Simulation summary

rev-vdW-DF2//r2SCAN+rVV10 predicts that the reaction O-SiH2(SiH3)* + NH3 → O-SiH2(NH2)* + SiH4 (co-reactant's ligand exchange; following O-H* + Si3H8 → O-SiH2(SiH3)* + SiH4; the grafted Si is bonded to one O of the surface) on (101)-oriented alpha-cristobalite SiO$_{2}$ with a silanol number of 4.9 OH/nm2 (all single silanols) (1.63 nm² cell) (remark: not checked against measurements) has an initial-state adsorption energy ΔE$_{ads}$ (negative if energetically favourable) of -0.77 eV, a net energy change from isolated reactants to isolated products of -0.52 eV, a final-state energy with the by-product desorbed, referenced to the isolated reactants (best site found) of -0.92 eV, a reaction energy from isolated reactants to adsorbed products (before desorption) of -0.75 eV and an energy change on desorption of the product molecule (adsorbed → gas) of 0.24 eV.